[hybrid DFT (HSE06)] MnFeZn₂ (space group I4/mmm), at a pressure of 3 GPa: electronic density of states near the Fermi level (within about 0.2 eV) = 0.285 states/eV per atom, spin polarization near the Fermi level = -17.75 %, largest local spin magnetic moment μ_spin = 4.087 μB